{"compound": "ZrF/D0_23-ZrAl3(110) (Al-terminated)", "method": "rev-vdW-DF2", "smallest bond length between Zr of the adsorbate and Al of the surface [angstrom]": 2.81, "Zr-F bond length of the adsorbed species [angstrom]": 1.93}